Computed values

HSE06 predicts that SiO₂ (space group P1) has a theoretical band gap of 7.55 eV. When SiO2 (quartz, P3121) is measured, the band gap is 9.0 eV (approximate). HSE06 predicts that Ruddlesden-Popper ZrBa₂O₄ (space group I4/mmm) has a theoretical band gap of 4.60 eV. HSE06 gives Li2BaS2 (space group P-3m1) a theoretical band gap of 3.74 eV. rSCAN predicts that K2MnCl4Br2 (space group I4/mmm) has a theoretical band gap of 0.78 eV. HSE12s predicts that NaNiO2 (space group P21/c) (+1.5% shear strain between [100] and [010]) has a theoretical band gap of 2.48 eV. HSE06+D3 predicts that GaAlSeS (space group P3m1) has a theoretical band gap of 2.26 eV. HSE06 predicts that Al3SbAs2 (space group I-4m2) has a theoretical band gap of 1.80 eV. HSE06 predicts that ZrRhAs (space group F-43m) has a theoretical band gap of 1.72 eV.